DFT results

[DFT-PBEsol] WTiNbVO8 (Pm): formation energy per atom = -2.56 eV per atom
[HSE06@PBE] Ge2Bi2Te5 (Cm, No. 8) (remark: doubtful): calculated energy gap = 0.85 eV
[SevenNet-0 (machine-learned potential)] ZrRuNiSi2 (I-4m2): K0 = 171 GPa
[DFT-PBE] ordered Zr0.5Ti0.5O2 (100) surface (P21, No. 4), t_film = 14.5 Å: VBM depth below vacuum = 7.00 eV
[SevenNet-0 (machine-learned potential)] HgZnSeTe (P3m1, No. 156), Sb_Te, substituted fraction x = 1/9: substitutional energy = 0.42 eV
[HSEsol] Ga6Te2SSe3, 2D sheet: calculated energy gap = 2.46 eV
[DFT-PBE] 21R-SiC, Al_Si (site 6 of 7), 14.3% Al doping: a = 3.101 Å, length of lattice vector c = 54.16 Å, average nearest-neighbor distance at the 4-coordinate dopant site = 2.002 Å, volumetric strain based on volume per atom = 2.326 %
[PET-MAD-S 1.6+D3(BJ) (machine-learned potential)] Mg7CdS4Te2Se2 (Pm, No. 6): shear sound speed (polycrystalline) = 2.310 km s⁻¹, Debye temperature derived from elastic moduli = 261.0 K
[HSE03] RbKTiCl6 (F-43m, No. 216): calculated energy gap = 3.16 eV
[DFT-PBEsol] coesite (SiO2), Vac_O^{0} (site 3 of 5), in the oxygen-rich limit, using a cell of 24 atoms: energy of formation = 6.07 eV
[DFT-PBE] YAl3O6 (C2/m, No. 12), Vac_O^{0} (next to 3 Al), supercell of 30 atoms: mean outward displacement of first-shell atoms from the defect site = -0.069 Å, maximum change in position of a host atom = 0.540 Å
[DFT-PBE] ordered Ge0.5Si0.5O2 (Cmmm, No. 65), Vac_Si^{0}, supercell of 24 atoms (remark: doubtful: the moment doesn't fit the electron count, so bands are partly filled on this k-mesh): M_tot per cell = 3.658 μ_B, maximum site-projected spin moment = 0.304 μ_B
[DFT (LDA)] Cr2Se3 (R-3, No. 148), Vac_Cr^{0} (site 3 of 3), supercell of 30 atoms: density of states within about 0.4 eV of the Fermi energy = 0.463 states/eV per atom, spin polarisation near the Fermi level = -0.95 %, M_tot per cell = 1.301 μ_B, maximum site-projected spin moment = 2.986 μ_B
[HSE06@PBE] ordered WS1.5Se0.5 (Cm, No. 8), 2D sheet, number of layers: 2: calculated smallest direct gap = 2.152 eV
[DFT-PBEsol] Sn2CGe (Pmn21), (100) surface, 3.9 Å film: average nearest-neighbor distance = 2.217 Å, film thickness measured between the outermost atomic centers = 3.412 Å, shortest interatomic distance d_min = 2.066 Å
[DFT-PBE] SnSi4Ge3C2 (Imm2): average volume per atom = 17.8 Å^3/atom